Computed values

rutile titanium(IV) oxide, Ag_Ti, charge -3, atom: Ti with 6 O at 1.85 to 2.02 Å, 2.9 Å from the defect by r²SCAN ΔSCF (remark: such values missed their lab check, which had only other elements) -> initial-state term of ΔE_B(Ti 2p) (defective minus perfect crystal) -0.40 eV